Calculated properties

BaThCuZnSi2 (P3m1) by DFT (PBEsol) → formation energy -0.5 eV/atom
trigonal SrZr2CN2 (No. 164) by r2SCAN meta-GGA → formation energy -1.4 eV/atom